{"formula": "rhombohedral tin molybdenum sulfide (SnMoS4)", "sg": "#160", "xc": "optB88-vdW", "volume [Å³/atom]": 20.8}